Computed values

compound & space group & system & theory & root-mean-square displacement of Ag along one axis at 298 K by r2SCAN [Å] \\
\hline
La3AgGeS7 & P63 & element: Ag & r2SCAN, harmonic & 0.113 \\